First-principles data

HSE06 gives WMoSe$_6$ in Cmmm a theoretical band gap of 0.00 eV.

SCAN gives ScAl$_2$GaO$_6$ in R3 (under +1.12% shear between [1$\bar{1}$00] and [0001]) a theoretical band gap of 5.16 eV.

WC predicts that CuIn in Pm$\bar{3}$m has a theoretical band gap of 0.00 eV.

PBEsol predicts that MgZnSnO4 in Imma (+2% biaxial strain in the (001) plane) has a theoretical band gap of 1.44 eV.